Calculated properties

* MgLaPd$_4$In$_2$ (R-3m), (11-20)-oriented surface, d$_{slab}$ = 6.8 Å: GGA-PBEsol electron work function 3.97 eV
* TiRhSi, (100) thin film, roughly 12 angstroms thick: BEEF-vdW electron work function 3.69 eV
* Y$_3$Sb$_2$Te (P-3m1), (10-10)-oriented surface, d$_{slab}$ = 11.2 Å: r²SCAN electron work function 3.89 eV
* GeSbTe$_3$, P-on-Sb substitution in a sheet, 1 of 8 replaced: v2-sregTM electron work function 4.95 eV